According to PBEsol, Li2PbWO6 in P4/m has an isotropic shear modulus μ (Hill approximation) of 59.44 GPa, a Hill Young's modulus E_H of 154.8 GPa, an elastic stiffness c11 of 189.8 GPa, an elastic stiffness c12 of 105.4 GPa and an elastic stiffness c13 of 53.72 GPa.
At the PBE+D3(BJ) level, ZrPtS4 in P3m1 shows an isotropic shear modulus μ (Hill approximation) of 27.01 GPa, a Hill Young's modulus E_H of 67.78 GPa, an elastic stiffness c11 of 157.7 GPa, an elastic stiffness c12 of 41.28 GPa and an elastic stiffness c13 of 16.46 GPa.